Computed values

Calculations on CsAuS3 (space group C2/c) with PET-OMat-S (machine-learned potential) (remark: without LO-TO splitting) yield a highest Γ-point phonon frequency of 429 cm-1.

With PBEsol, we obtain for PdAuZn (space group #8) ((001) plane strained biaxially by -0.75%) (remark: without LO-TO splitting) a highest Γ-point phonon frequency of 201 cm-1.

With HSE06, we obtain for YAu2Ge2 (space group #139) (pressurized to 6 GPa) (remark: without LO-TO splitting) a highest Γ-point phonon frequency of 316 cm-1.

Calculations on CaCdPH (space group #166) with PBEsol (remark: without LO-TO splitting) yield a highest Γ-point phonon frequency of 1182 cm-1.

Calculations on Zr3SiSe (space group #63) ((001) plane strained biaxially by +2.4%) with r2SCAN (remark: without LO-TO splitting) yield a highest Γ-point phonon frequency of 348 cm-1.

Calculations on GaAl2BP4 (space group #6) with PBEsol (remark: without LO-TO splitting) yield a highest Γ-point phonon frequency of 657 cm-1.

Calculations on LuHfZr2 (space group #65) with PBEsol (remark: without LO-TO splitting) yield a highest Γ-point phonon frequency of 142 cm-1.

With PET-OMAD-S (machine-learned potential), we obtain for AgInSb (space group Ima2) (remark: without LO-TO splitting) a highest Γ-point phonon frequency of 166 cm-1.

With rev-vdW-DF2, we obtain for AlTe (space group #160) (remark: without LO-TO splitting) a highest Γ-point phonon frequency of 426 cm-1.

Calculations on BaN2 (space group #15) with PBEsol (remark: without LO-TO splitting) yield a highest Γ-point phonon frequency of 1602 cm-1.

Calculations on CdZnGeSe4 (space group I-4) (+2.4% uniaxial strain along [100], other dimensions held) with r2SCAN (remark: without LO-TO splitting) yield a highest Γ-point phonon frequency of 275 cm-1.

With PBEsol, we obtain for Gd4Pd3PtBi4 (space group #215) (remark: without LO-TO splitting) a highest Γ-point phonon frequency of 144 cm-1.

With r2SCAN, we obtain for cotunnite-type CaH2 (remark: without LO-TO splitting) a highest Γ-point phonon frequency of 1170 cm-1.

With PET-MAD-S 1.6 (machine-learned potential), we obtain for La3ZnIn2 (space group #123) (remark: without LO-TO splitting) a highest Γ-point phonon frequency of 116 cm-1.

With PET-OMAD-S (machine-learned potential), we obtain for MgPtGa3 (space group #107) (remark: without LO-TO splitting) a highest Γ-point phonon frequency of 258 cm-1.

With PBEsol, we obtain for Hf2ZrTa3Mn6 (space group Cmmm) (remark: without LO-TO splitting) a highest Γ-point phonon frequency of 274 cm-1.